First-principles data

Al3Ta5C (P-31m), Zn(Al) defect, 1 out of 18
functional: DFT-r2SCAN
density of states within about 0.4 eV of the Fermi level: 0.387 states/eV per atom

BiPtBa (P63/mmc), (11-20) face, slab thickness = 4.7 Å
functional: DFT-PBEsol
density of states within about 0.4 eV of the Fermi level: 0.757 states/eV per atom

Ag13In3 (Amm2), Sn substituting for In (next to 11 Ag and 1 In), 1 in 6
functional: DFT-PBEsol
density of states within about 0.4 eV of the Fermi level: 0.265 states/eV per atom

AlPt5Hf (P4/mmm)
functional: OFR2
density of states within about 0.4 eV of the Fermi level: 0.352 states/eV per atom

Al16Rh7Ti6 (Fm-3m), Hf(Ti) defect, 1 out of 6
functional: DFT-PBEsol
density of states within about 0.4 eV of the Fermi level: 0.550 states/eV per atom

PdMgSrGe2 (I-4m2), Ag(Pd) defect, 1 out of 5
functional: DFT-r2SCAN
density of states within about 0.4 eV of the Fermi level: 0.298 states/eV per atom

Ni2Ge (P63/mmc), Mo(Ge) defect, x_Mo = 25%
functional: DFT-r2SCAN
density of states within about 0.4 eV of the Fermi level: 0.711 states/eV per atom

AuBe12 (I4/mmm), neutral H(i) defect, 52 atoms/cell
functional: v2-sregTM
density of states within about 0.4 eV of the Fermi level: 0.227 states/eV per atom

PdIn (C2/m), neutral Pd-on-In antisite (next to 5 In and 6 Pd), 30-atom cell
functional: HSEsol
density of states within about 0.4 eV of the Fermi level: 0.326 states/eV per atom

Sc4RuZnGa2 (R-3m), Au substituting for Ru, 1 in 4
functional: DFT-HSE06
density of states within about 0.4 eV of the Fermi level: 0.354 states/eV per atom

Zn (R-3m), Cd(Zn) defect (site 1 of 2), x_Cd = 8.33%
functional: optB88-vdW
remark: doubtful: the result may owe much to the strain of another method's geometry
density of states within about 0.4 eV of the Fermi level: 0.200 states/eV per atom

CaPtAl2 (R3m)
functional: r2SCAN+D3(BJ)
density of states within about 0.4 eV of the Fermi level: 0.373 states/eV per atom

Tl3Nd (Pm-3m)
functional: SOGGA
density of states within about 0.4 eV of the Fermi level: 1.902 states/eV per atom
largest spin moment on one atom: 3.158 μB

Pd2Si (P31m), Sb(Si) defect (site 2 of 2), 1 out of 9
functional: DFT-HSE06
density of states within about 0.4 eV of the Fermi level: 0.145 states/eV per atom

ZnTi3O (Cmcm), neutral V(Ti) defect (site 2 of 2), 30 atoms/cell
functional: r2SCAN+D3(BJ)
density of states within about 0.4 eV of the Fermi level: 0.679 states/eV per atom

Zn4AuCa5 (P4/mmm), Sr(Ca) defect (site 2 of 3), x_Sr = 20%
functional: HLE17
density of states within about 0.4 eV of the Fermi level: 0.742 states/eV per atom